Calculated properties

Within GGA-PBEsol, Sc4Se3S2 (space group C2/m) is found to have a formation energy of -1.85 eV/atom.